First-principles data

VTi₄N₅ (001) [#71], d_slab = 7.4 Å
functional: LDA
density of electronic states g(E) within roughly 0.2 eV on either side of the Fermi level: 0.716 states/eV per atom